a hexagonal GaSc3(0001) slab in No. 194 (9.8 Å film) was studied in DFT-LDA (remark: doubtful: it includes the strain energy of another functional's geometry), where its γ_surf equals 1.45 J m⁻².
Within mBEEF, the (010) surface of SrMgSn in Pnma (4.9 Å film) is found to have a vacuum work function of 2.93 eV.
Within SOGGA, a trigonal TiLiRb2Cl6(10-10) slab in No. 164 (18.1 Å film) is found to have a vacuum work function of 3.31 eV.
A (10-10) film of VIrGa (about 12 Å thick (on the ordered crystal's own axes), with In for the outermost Ga) was studied in DFT-LDA, where its vacuum work function equals 4.74 eV.
rhombohedral ZrIn2Br6 in No. 148 was studied in TASK, where its electron effective mass m* equals 2.02 m0.
a hexagonal NiRhP(10-10) slab in No. 189 (20.4 Å film) was studied in r²SCAN+rVV10, where its vacuum work function equals 5.04 eV.
Within DFT (PBEsol), orthorhombic AlGaInP3 in No. 36 is found to have a longitudinal wave velocity of the polycrystalline aggregate of 5.894 km/s, a polycrystalline shear wave velocity of 3.277 km/s and a Debye temperature derived from elastic moduli of 388.8 K.
Within rev-vdW-DF2, neutral antisite Pd on the Mo sublattice (next to 1 Mo and 11 Pd) in orthorhombic Pd13Mo3 in No. 38 (32-atom cell) is found to have a density of states within about 0.4 eV of the Fermi energy of 0.997 states/eV per atom.
Cl replacing Te in tetragonal ScSbTe in No. 139 (1 in 10) was studied in DFT (PBEsol), where its calculated HOMO-LUMO energy gap ΔEHL equals 0.000 eV.
Within SevenNet-l3i5 (machine-learned potential), Sn replacing Pt in L12-ordered Pt3Co (1 in 24) is found to have a ΔE_sub of -0.40 eV.
Within DFT (r2SCAN), trigonal ordered In0.375Ga0.125Al0.5N in No. 156 is found to have an a-axis length of 3.271 Å and a cell parameter along the c axis of 21.41 Å.
a hexagonal SnTi4C2P(11-20) slab in No. 187 (7.9 Å film) was studied in r²SCAN+D3(BJ)-ATM, where its vacuum work function equals 3.96 eV.
Within MS1, Ru replacing Mg in antifluorite magnesium germanide (1 in 32) is found to have a calculated HOMO-LUMO energy gap ΔEHL of 0.000 eV.
Within r²SCAN+D3(BJ)-ATM, neutral antisite La on the Sr sublattice in tetragonal InLa2SrN in No. 123 (30-atom cell, from the pure elements) is found to have a formation energy of -0.54 eV.
Within hybrid DFT (HSE06), Ag substituting for Cu in Ba2CuO4 in I4/mmm (1 in 5) (remark: doubtful: the cells may differ in a second way, such as a distortion that only some of them made, so their differences needn't come from the stated change) is found to have a ΔE_sub of 0.83 eV.
A neutral As interstitial in Te3As4 in C2/m (42-atom cell) was studied in r²SCAN+D3(BJ), where its density of states within about 0.4 eV of the Fermi energy equals 0.305 states/eV per atom.